Computed values

compound & space group & theory & remark & theoretical bandgap energy [eV] \\
\hline
HoPaO4 & I41/amd & r2SCAN & 4f levels left out & 3.19 \\